DFT results

clean rutile TiO$_{2}$(110), ordered monolayer of the thiol C2H6S (R-SH → RS* + H*, R = ethyl, H* on a surface anion), 2.61 × 10¹⁴ molecules/cm², 1 per cell by BEEF-vdW on rev-vdW-DF2 geometries (remark: this kind of calculation missed its lab check; sensitive to the slab's thickness; such changes were mostly too negative; protons moved, so the layer isn't quite the equation's product) → ΔWF upon coating (vacuum-level offset, band bending not included) -1.41 eV
c-Si, complex of a substitutional Au dopant and a vanadium interstitial, charge +1, spin 1/2, about C2v symmetry, nucleus: Si with 4 Si at 2.36 to 2.37 Å, 7.07 Å from the atom with the most spin, mean of 2 alike by hybrid DFT (HSE06) (remark: the ground state is unsure; may be spin-contaminated) → N↑ − N↓ in the atom's Voronoi cell -0.034 electrons, PAW-sphere s spin population of the atom -0.003 electrons, p-orbital spin population in the atom's PAW sphere -0.013 electrons, N$_{d}$↑ − N$_{d}$↓ in the atom's PAW sphere -0.001 electrons